{"formula": "CuAu-ordered Ga2PAs", "xc": "PBEsol", "elastic constant C33 [GPa]": 122.2, "elastic constant C44 [GPa]": 60.46, "Poisson's ratio (Hill average)": 0.244, "Vickers hardness (empirical estimate) [GPa]": 7.215, "longitudinal speed of sound in a polycrystal [km/s]": 5.438, "transverse speed of sound in a polycrystal [km/s]": 3.164}
{"formula": "WVN", "sg": "P4/nmm", "xc": "PBEsol", "elastic constant C33 [GPa]": 529.2, "elastic constant C44 [GPa]": 116.1, "Drude plasma energy (mean over directions) [eV]": 6.395, "Drude plasma energy (in the basal plane) [eV]": 7.630, "Drude plasma energy (along c) [eV]": 2.501, "resistivity times mean free path, ρλ (mean over directions) [10⁻¹⁶ Ω m²]": 8.276}
{"formula": "Sc2GaN3", "sg": "P-3m1", "xc": "PBEsol", "elastic constant C33 [GPa]": 431.2, "elastic constant C44 [GPa]": 97.80, "Poisson's ratio (Hill average)": 0.270, "longitudinal speed of sound in a polycrystal [km/s]": 8.415, "transverse speed of sound in a polycrystal [km/s]": 4.727, "elastic Debye temperature [K]": 714.0}
{"formula": "InBPSb", "sg": "R3m", "case": "-1.5% biaxial strain in the (0001) plane", "xc": "PBEsol", "elastic constant C33 [GPa]": 196.3, "elastic constant C44 [GPa]": 36.81, "energy relative to the unstrained cell [meV/atom]": 5.563, "mean in-plane stress, positive in tension [GPa]": -2.686, "Poisson's ratio (Hill average)": 0.263, "longitudinal speed of sound in a polycrystal [km/s]": 5.196}
{"formula": "TaWRuC", "sg": "P-6m2", "xc": "PBEsol", "elastic constant C33 [GPa]": 560.3, "elastic constant C44 [GPa]": 102.3, "Poisson's ratio (Hill average)": 0.307, "longitudinal speed of sound in a polycrystal [km/s]": 5.655, "transverse speed of sound in a polycrystal [km/s]": 2.985, "elastic Debye temperature [K]": 421.4}
{"formula": "W7Ta", "sg": "P-4m2", "xc": "r²SCAN", "elastic constant C33 [GPa]": 584.5, "elastic constant C44 [GPa]": 90.79, "Poisson's ratio (Hill average)": 0.310, "longitudinal speed of sound in a polycrystal [km/s]": 5.057, "transverse speed of sound in a polycrystal [km/s]": 2.655, "elastic Debye temperature [K]": 348.3}
{"formula": "HfTiC2", "sg": "P4/nmm", "xc": "PBEsol", "elastic constant C33 [GPa]": 544.0, "elastic constant C44 [GPa]": 167.7, "Poisson's ratio (Hill average)": 0.204, "longitudinal speed of sound in a polycrystal [km/s]": 7.314, "transverse speed of sound in a polycrystal [km/s]": 4.461, "elastic Debye temperature [K]": 656.7}
{"formula": "Zr4Al2CN", "sg": "P-3m1", "xc": "r²SCAN", "elastic constant C33 [GPa]": 240.1, "elastic constant C44 [GPa]": 108.8, "Poisson's ratio (Hill average)": 0.213, "longitudinal speed of sound in a polycrystal [km/s]": 7.024, "transverse speed of sound in a polycrystal [km/s]": 4.243, "elastic Debye temperature [K]": 544.3}
{"formula": "RbO3Cl", "sg": "R3m", "case": "constrained to the RbO3Br lattice", "xc": "r²SCAN", "elastic constant C33 [GPa]": 19.87, "elastic constant C44 [GPa]": 11.38, "Poisson's ratio (Hill average)": 0.249, "longitudinal speed of sound in a polycrystal [km/s]": 3.090, "transverse speed of sound in a polycrystal [km/s]": 1.787, "elastic Debye temperature [K]": 226.0}
{"formula": "AgCuAl2", "sg": "P3m1", "xc": "r²SCAN", "elastic constant C33 [GPa]": 200.3, "elastic constant C44 [GPa]": 34.07, "Drude plasma energy (mean over directions) [eV]": 6.709, "Drude plasma energy (in the basal plane) [eV]": 6.848, "Drude plasma energy (along c) [eV]": 6.422, "resistivity times mean free path, ρλ (mean over directions) [10⁻¹⁶ Ω m²]": 11.75}
{"formula": "barium hexafluorotitanate", "sg": "R-3m", "case": "constrained to the BaGeF6 lattice", "xc": "PBEsol", "elastic constant C33 [GPa]": 142.5, "elastic constant C44 [GPa]": 20.01, "Poisson's ratio (Hill average)": 0.312, "longitudinal speed of sound in a polycrystal [km/s]": 4.861, "transverse speed of sound in a polycrystal [km/s]": 2.542, "elastic Debye temperature [K]": 354.0}
{"formula": "GaBP2", "sg": "P3m1", "xc": "PBEsol", "elastic constant C33 [GPa]": 310.9, "elastic constant C44 [GPa]": 66.13, "Poisson's ratio (Hill average)": 0.207, "Vickers hardness (empirical estimate) [GPa]": 12.32, "longitudinal speed of sound in a polycrystal [km/s]": 7.619, "transverse speed of sound in a polycrystal [km/s]": 4.630}
{"formula": "Ti2Fe", "sg": "I4/mcm", "xc": "PBEsol", "elastic constant C33 [GPa]": 270.2, "elastic constant C44 [GPa]": 23.11, "Poisson's ratio (Hill average)": 0.430}
{"formula": "InGaN2", "sg": "P3m1", "xc": "PBEsol", "elastic constant C33 [GPa]": 309.4, "elastic constant C44 [GPa]": 59.87, "Poisson's ratio (Hill average)": 0.301, "Vickers hardness (empirical estimate) [GPa]": 10.77, "longitudinal speed of sound in a polycrystal [km/s]": 6.160, "transverse speed of sound in a polycrystal [km/s]": 3.285}
{"formula": "platinum(II) sulfide", "sg": "P42/mmc", "xc": "PBEsol", "elastic constant C33 [GPa]": 329.0, "elastic constant C44 [GPa]": 28.27, "Poisson's ratio (Hill average)": 0.395, "longitudinal speed of sound in a polycrystal [km/s]": 4.350, "transverse speed of sound in a polycrystal [km/s]": 1.809, "elastic Debye temperature [K]": 231.4}
{"formula": "lithium hexafluoroarsenate", "sg": "R-3", "xc": "PBEsol", "elastic constant C33 [GPa]": 56.86, "elastic constant C44 [GPa]": 20.91, "Poisson's ratio (Hill average)": 0.136, "longitudinal speed of sound in a polycrystal [km/s]": 3.509, "transverse speed of sound in a polycrystal [km/s]": 2.277, "elastic Debye temperature [K]": 325.2}